First-principles data

With optB88-vdW//rev-vdW-DF2, we obtain for the reaction Ru(PhEt)(chd)* → Ru(chd)* + PhEt* on Ru(10-15) precovered with 1.2 PhEt per nm² (1.69 nm² cell, PhEt: ethylbenzene, chd: 1,3-cyclohexadiene) (remark: the same calculation in rev-vdW-DF2 missed its lab check on clean surfaces' barriers; an adsorbate's ring lies on the surface, and has nearly left its metal; the saddle has no imaginary mode on a rigid slab) a transition-state energy relative to the adsorbed reactant of 0.44 eV.
With optB88-vdW//rev-vdW-DF2, we obtain for the reaction Ni(tmeda)Cl2* → Ni(CH3N(CH3)CH2CHN(CH3)CH3)Cl2* + H* on Al/Ni-terminated NiAl(110) precovered with 3.0 CH3CH(CH2)CH3 per nm² (1.64 nm² cell, tmeda: tetramethylethylenediamine) (remark: the same calculation in rev-vdW-DF2 missed its lab check on clean surfaces' barriers; the layer rearranges into a higher form than its reference, and a lower one may exist) a transition-state energy relative to the adsorbed reactant of 2.60 eV, a transition-state energy relative to the gas-phase reactant of 1.00 eV and a ΔE_a,app (covered − clean), with gas-phase reference states of 0.49 eV.
Calculations on Mo(CO)5* → Mo(CO)4* + CO* on Si-terminated Mo5Si3(110) with rev-vdW-DF2 (remark: this method missed its lab check; a ligand is bound by another atom than usual) yield a transition-state energy relative to the adsorbed reactant of 0.77 eV.
With r2SCAN+rVV10//rev-vdW-DF2, we obtain for the reaction CH2OH* → HCHO* + H* on Ir(100) (remark: the same calculation in rev-vdW-DF2 missed its lab check) a transition-state energy relative to the adsorbed reactant of 0.61 eV.